crystal	case	functional	remark	bond distance of the new As-O bond in the final state [angstrom]
dried amorphous SiO2 surface exposing strained Si sites (free OH density 1.4 nm⁻²)	reaction O-H* + AsH3 → O-AsH2* + H2, lateral cell area: 1.45 nm²	r2SCAN+rVV10	one patch of a glass that a learned potential made; the slab has a lower form	1.82